First-principles data

1. KTlSc3Te6 in C2, spin-orbit: if heavy: the bands' velocities (r2SCAN, with PBEsol's spin-orbit correction) plasma frequency ωp (r²SCAN, with any spin-orbit correction) 1.83 eV